Simulation summary

Crystal & Symmetry & Method & Bulk resistivity × MFP, directional mean [10⁻¹⁶ Ω m²] & Basal-plane resistivity scaling figure of merit (ρ$_{0λ}$) [10⁻¹⁶ Ω m²] & ρ$_0$ × λ (∥ c) [10⁻¹⁶ Ω m²] & Hill-averaged Poisson ratio & Isotropic aggregate V$_P$ [km/s] & v$_t$ (polycrystal) [km/s] \\
\hline
HgBi$_2$ & P6/mmm & PBE & 10.93 & 12.29 & 8.934 & 0.363 & 2.315 & 1.073 \\